First-principles data

Task: estimate the PET-OMat-S (machine-learned potential) result for AlB2-type VB2 (uniaxial strain ε = -1.6% along [1-100]).
Answer: energy relative to the unstrained cell 3.928 meV/atom and uniaxial stress, positive in tension -10.12 GPa

Q: What does DFT (PBE) give for NaCl-type MgTe ((001) plane strained biaxially by +1.5%, remaining dimensions unchanged)?
A: The energy relative to the unstrained cell is 4.082 meV/atom and the mean in-plane stress, positive in tension is 1.522 GPa.

Q: What does r2SCAN meta-GGA give for Ge7SeTe6 [R3] (-1.2% biaxial strain in the (0001) plane)?
A: The energy relative to the unstrained cell is 2.243 meV/atom and the mean in-plane stress, positive in tension is -1.054 GPa.

Q: What does r2SCAN meta-GGA give for rhombohedral Ta2Nb2WC5 (tantalum niobium tungsten carbide) [R-3m] ((0001) plane strained biaxially by +2%, remaining dimensions unchanged)?
A: The energy relative to the unstrained cell is 20.26 meV/atom and the mean in-plane stress, positive in tension is 14.31 GPa.

Task: estimate the WC result for orthorhombic ordered Mg0.75Zn0.25S0.75Se0.25 [Pmm2] (-3% biaxial strain parallel to (001)).
Answer: energy relative to the unstrained cell 7.279 meV/atom and mean in-plane stress, positive in tension -1.770 GPa

Q: What does revPBE+D3 give for wurtzite ZnS [P63mc] (-1% biaxial strain parallel to (10-10))?
A: The energy relative to the unstrained cell is 1.236 meV/atom and the mean in-plane stress, positive in tension is -1.162 GPa.

Task: estimate the AM05 result for tetragonal ordered Zr0.5Hf0.5O2 [P-4m2] (-2% biaxial strain parallel to (001)).
Answer: energy relative to the unstrained cell 16.89 meV/atom and mean in-plane stress, positive in tension -12.27 GPa

Task: estimate the r2SCAN meta-GGA result for Ta2Nb4AsP5 [Cm] (-2% uniaxial strain along [010]).
Answer: energy relative to the unstrained cell 5.206 meV/atom and uniaxial stress, positive in tension -5.143 GPa